ωB97M-V//PBE0-D3(BJ) in PySCF run on gas-phase reaction AsH2(SiH3) → AsH + SiH4 (remark: not checked against measurements) finished: ΔH(298 K) of reaction = 182.1 kJ mol⁻¹
PW6B95-D3(BJ)//ωB97X-D3(BJ) run on vapor-phase conversion of MoBr4 and SiH2Cl2 into MoBr3Cl and SiH2BrCl by exchange of ligands (remark: not checked against measurements) finished: molar reaction enthalpy Δ_rH at T = 298 K = 13.4 kJ mol⁻¹
ωB97M(2)//PBE0-D3(BJ) run on the gas-phase reaction ZnHMe → Zn + CH4 (remark: not checked against measurements) finished: ΔH(298 K) of reaction = -33.1 kJ mol⁻¹
CCSD(T)//PBE0-D3(BJ) run on gas-phase reaction Al(CH3CH(CH2)CH3)F2 → Al(CH3CHCH2)F2 + CH3 (remark: not checked against measurements) finished: enthalpy change for the reaction at 298 K = 338.5 kJ mol⁻¹
PBE0-D3(BJ)//ωB97X-D3(BJ) run on SiH3N(CH3)2 + Si2H6 → CH3N(CH3)SiH2SiH3 + SiH4 (silylation, gas phase) (remark: not checked against measurements) finished: molar reaction enthalpy Δ_rH at T = 298 K = 3.4 kJ mol⁻¹
PBE0-D3(BJ) run on gas-phase reaction W(NEtMe)6 → WH(NEtMe)5 + MeN=CHMe (remark: not checked against measurements) finished: ΔH(298 K) of reaction = 120.8 kJ mol⁻¹, molar reaction entropy Δ_rS_m at 298 K and 1 bar = 224 J/(mol K)
ωB97M(2)//PBE0-D3(BJ) run on the gas-phase reaction TaF4(OEt) → TaHF4 + MeCHO (remark: not checked against measurements) finished: ΔH(298 K) of reaction = 229.9 kJ mol⁻¹
PBE0-D3(BJ) run on gas-phase reaction Te(OtBu)2 + H2O → Te(OH)(OtBu) + tBuOH (remark: not checked against measurements) finished: ΔH(298 K) of reaction = 10.7 kJ mol⁻¹, molar reaction entropy Δ_rS_m at 298 K and 1 bar = 41 J/(mol K)
r2SCAN-D4//PBE0-D3(BJ) run on gas-phase reaction BHCl2 → BCl + HCl (remark: not checked against measurements) finished: enthalpy change for the reaction at 298 K = 367.8 kJ mol⁻¹
ωB97M-V//ωB97X-D3(BJ) run on gas-phase reaction HCl + Si(OH)(OSiH3)3 → H2O + SiCl(OSiH3)3, second reactant: a molecular model of a lone silanol; surface modeled: silica (remark: not checked against measurements) finished: molar reaction enthalpy Δ_rH at T = 298 K = 13.7 kJ mol⁻¹, molar Gibbs energy change on reaction at 100 °C and a pressure of 1 bar = 11.2 kJ mol⁻¹, molar Gibbs energy change on reaction at 200 °C and a pressure of 1 bar = 10.9 kJ mol⁻¹, molar Gibbs energy change on reaction at 300 °C and a pressure of 1 bar = 10.8 kJ mol⁻¹, molar Gibbs energy change on reaction at 400 °C and a pressure of 1 bar = 10.7 kJ mol⁻¹
CCSD(T)//PBE0-D3(BJ) run on the gas-phase reaction SeH(OEt) → SeH(OH) + C2H4 (remark: not checked against measurements) finished: ΔH(298 K) of reaction = 64.6 kJ mol⁻¹
PBE0-D3(BJ)//ωB97X-D3(BJ) run on oxidative addition Pt(PF3)3(g) + H2O(g) → PtH(OH)(PF3)3(g) (remark: the same calculation in ωB97M-V missed its lab check on transition metals' reaction enthalpies; a species has a lower, rearranged form) finished: molar reaction enthalpy Δ_rH at T = 298 K = 97.4 kJ mol⁻¹
r2SCAN-D4//ωB97X-D3(BJ) run on abstraction reaction SiH3N(CH3)2 + NH2 → SiH2N(CH3)2 + NH3 in the gas phase finished: molar reaction enthalpy Δ_rH at T = 298 K = -77.4 kJ mol⁻¹
PBE0-D3(BJ) run on the gas-phase reaction ZnCl(O2CH) → ZnHCl + CO2 (remark: not checked against measurements) finished: ΔH(298 K) of reaction = 51.3 kJ mol⁻¹, molar reaction entropy Δ_rS_m at 298 K and 1 bar = 131 J/(mol K)
ωB97M-V//ωB97X-D3(BJ) run on gas-phase reaction Ru(C2H5)Cp(CO) + Si(OH)2(OSiH3)2 → RuH(OSi(OH)(OSiH3)2)(C2H5)Cp(CO), second reactant: a molecular model of a geminal silanol; surface modeled: silica (remark: not checked against measurements; a species has a lower, rearranged form) finished: molar reaction enthalpy Δ_rH at T = 298 K = 20.0 kJ mol⁻¹, molar Gibbs energy change on reaction at 100 °C and a pressure of 1 bar = 98.9 kJ mol⁻¹, molar Gibbs energy change on reaction at 200 °C and a pressure of 1 bar = 120.9 kJ mol⁻¹, molar Gibbs energy change on reaction at 300 °C and a pressure of 1 bar = 142.8 kJ mol⁻¹, molar Gibbs energy change on reaction at 400 °C and a pressure of 1 bar = 164.8 kJ mol⁻¹
CCSD(T)//PBE0-D3(BJ) run on the gas-phase reaction B(NEtMe)3 + HF → BF(NEtMe)2 + HNEtMe (remark: not checked against measurements) finished: ΔH(298 K) of reaction = -60.5 kJ mol⁻¹